HSE12s gives the (010) surface plane of Cs<sub>2</sub>Cu<sub>2</sub>SSe (Amm2, No. 38) (8.0 Å slab) an electron affinity of 2.3 eV.
r²SCAN+D3(BJ) predicts that HfSe<sub>3</sub>TeTi (P2<sub>1</sub>/m, No. 11) has a lattice constant a of 6.424 Å, a lattice constant b of 3.697 Å and a lattice constant c of 12.60 Å.
HSEsol gives the (10-10) surface plane of GaNi<sub>2</sub>Sc<sub>4</sub>Zn (R-3m, No. 166) (6.6 Å slab) a work function of 3.4 eV.
HSE06 predicts that the (010) surface of SrNiF4 (Cmc21) (21.5 Å film) (remark: not the ground state) has a magnetic moment of 0.3 μB/atom.
PBEsol gives GeMo<sub>4</sub>Si<sub>3</sub>Zr<sub>4</sub> (Pm, No. 6) a density of states within about 0.4 eV of the Fermi level of 0.475 states/eV per atom, a shear modulus (Hill average) of 103.4 GPa, a Young's modulus (Hill average) of 262.3 GPa, a highest zone-centre vibration of the computed cell of 403.3 cm⁻¹, an energy of mixing from ZrMoSi and ZrMoGe in the Pnma structure of -0.644 meV/atom and a Poisson's ratio (Hill average) of 0.269.
HISS gives the (101) surface plane of Au<sub>4</sub>Fe (I4/mmm, No. 139) (8.4 Å slab) a density of states within about 0.2 eV of the Fermi level of 0.264 states/eV per atom, a spin polarisation near the Fermi level of -8.98 % and a largest spin moment on one atom of 3.550 μB.
PBEsol+D3(BJ) gives In2Al2SSe3 (Pm) an electron effective mass of 0.31 m_e.
PBEsol gives BaSc2Ni9 (R-3m) an elastic constant C13 of 98.02 GPa, an elastic constant C33 of 245.6 GPa, an elastic constant C44 of 53.13 GPa, a largest spin moment on one atom of 0.044 μB and a Poisson's ratio (Hill average) of 0.336.
HSE06 gives chalcopyrite As<sub>2</sub>SnZn (I-42d, No. 122) a computed widest gap near the Fermi level of 0.691 eV and a computed gap between filled and empty levels of 0.691 eV. In experiments on it, the band gap is 0.7 eV.
WC gives the (10-10) surface plane of Au<sub>2</sub>InSr (P6<sub>3</sub>/mmc, No. 194) (12.4 Å slab) a computed band gap of 0.0 eV.
PBEsol gives the (111) surface plane of BRh<sub>6</sub>Sc<sub>2</sub> (Fm-3m, No. 225) (9.1 Å slab) a work function of 4.7 eV.
r²SCAN+D3(BJ) gives the point defect Rh<sub>Nb</sub>[0] in NbPtRh<sub>2</sub> (P4/mmm, No. 123) (32-atom supercell, elemental reference states) a formation energy of 3.0 eV.